First-principles data

Compound  Functional  Remark  Result
single Os adatom on the Au(111) surface  DFT-PBEsol  the same calculation in r2SCAN+rVV10 missed its lab check on barriers  hopping diffusion barrier in the easiest direction 0.113 eV; barrier for exchange with a surface atom 0.633 eV
adsorbed Ta monomer on Mo(110) stretched biaxially by 3%  RPBE  not checked against measurements  hopping diffusion barrier in the easiest direction 0.544 eV
a single P adatom on Rh(111)  r²SCAN+rVV10  this method missed its lab check on barriers; the slab's magnetism may be an artefact  hopping diffusion barrier in the easiest direction 0.465 eV
Na/H/Si(100)-(2×1) (single Na adatom, one H per dimer atom)  r²SCAN+rVV10 in VASP  this method missed its lab check on barriers; may depend on the cell and k-mesh  hopping diffusion barrier in the easiest direction 0.071 eV
single Al adatom on the Nb(110) surface  r²SCAN+rVV10  this method missed its lab check on barriers  hopping diffusion barrier in the easiest direction 0.288 eV
a single Mn adatom on Ag(110)  RPBE  the same calculation in r2SCAN+rVV10 missed its lab check on barriers  hopping diffusion barrier in the easiest direction 0.157 eV; hopping diffusion barrier in the second easiest direction 0.845 eV; barrier for exchange with a surface atom 0.109 eV
isolated Zn adatom on a 1T-ZrS2 monolayer  rev-vdW-DF2  the same calculation in r2SCAN+rVV10 missed its lab check on barriers  hopping diffusion barrier in the easiest direction 0.052 eV
a single Sb adatom on bare TiC(100)  RPBE  the same calculation in r2SCAN+rVV10 missed its lab check on barriers  hopping diffusion barrier in the easiest direction 0.225 eV